Simulation summary

We ran r2SCAN on Sc5Mg4Hf in P4/mmm and found that its resistivity times mean free path along worst axis is 62.8 ×10⁻¹⁶ Ω m². When GeSiV<sub>6</sub> in Pm-3 is calculated with r2SCAN, the site moments (V) is 0.16 μB.